- TlZnB5O10(1 1 -1) slab (P2_1/c, #14): DFT-r2SCAN surface energy 0.78 J/m2
- Sr2IrTaO6(0 1 0) slab (P2_1/c, #14): DFT-r2SCAN surface energy 1.76 J/m2
- GaS (C2/m, #12): DFT-HSE06 calculated least direct gap 2.62 eV; vs experiment: GaS (hexagonal layered, P63/mmc): smallest direct gap 3.1 eV
- ZnGaGeAs3 (C222_1, #20): r²SCAN+rVV10 calculated band gap 0.70 eV